Calculated properties

B2Ir2Sr [Fddd, no. 70], (001) biaxial strain, ε∥ = +4.5%, ε⊥ = 0 by PET-OMAD-S (machine-learned potential) => strain-induced change in total energy 65.89 meV atom⁻¹, ⟨σ∥⟩ (tension positive) 14.11 GPa
TaNb5P6 [Amm2], -1% biaxial strain in the (100) plane by PET-MAD-S 1.6 (machine-learned potential) => strain-induced change in total energy 2.661 meV atom⁻¹, ⟨σ∥⟩ (tension positive) -2.765 GPa
SeTe [P1, no. 1], uniaxial [100] strain of -1% by rev-vdW-DF2 (remark: doubtful: it relaxed to a cell whose proportions differ from the given one's by over 8%) => strain-induced change in total energy 0.284 meV atom⁻¹, axial stress under uniaxial loading (tensile positive) -0.282 GPa
Au6LuY [Pmm2, no. 25], uniaxial [001] strain of +0.75% by PET-OMat-S (machine-learned potential) => strain-induced change in total energy 0.366 meV atom⁻¹, axial stress under uniaxial loading (tensile positive) 0.785 GPa
Cu2Ga2O5Se2Sr3 [I4/mmm, no. 139], uniaxial [100] strain of -0.5% by BEEF-vdW => strain-induced change in total energy 0.087 meV atom⁻¹, axial stress under uniaxial loading (tensile positive) -0.349 GPa
Cd2Hg4S3Se3 [Cm], -0.8% biaxial strain in the (100) plane by N12 => strain-induced change in total energy 0.608 meV atom⁻¹, ⟨σ∥⟩ (tension positive) -0.373 GPa
BiO2Y2 [I4/mmm, no. 139], uniaxial [100] strain of +3.6% by r²SCAN (remark: doubtful) => strain-induced change in total energy 5.612 meV atom⁻¹
S4SeSn8Te3 [C2/m, no. 12], uniaxial [001] strain of +2% by MACE-MPA-0 (machine-learned potential) => strain-induced change in total energy 1.224 meV atom⁻¹, axial stress under uniaxial loading (tensile positive) 0.708 GPa
SrAu2GeO4 [I222], -2% uniaxial strain along [010] by PET-MAD-S 1.6 (machine-learned potential) => strain-induced change in total energy 2.455 meV atom⁻¹, axial stress under uniaxial loading (tensile positive) -2.328 GPa
Nb3V [Cmcm, no. 63], -3% strain along the [001] axis, no transverse cell relaxation by SevenNet-0 (machine-learned potential) => strain-induced change in total energy 11.39 meV atom⁻¹, axial stress under uniaxial loading (tensile positive) -7.200 GPa
Se2Si [P21/c, no. 14], uniaxial [010] strain of -2% by GGA-PBEsol => strain-induced change in total energy 0.527 meV atom⁻¹, axial stress under uniaxial loading (tensile positive) -0.297 GPa
InNZr3 [Pm-3m, no. 221], uniaxial [001] strain of -2% by GGA-PBEsol (remark: doubtful) => strain-induced change in total energy 0.057 meV atom⁻¹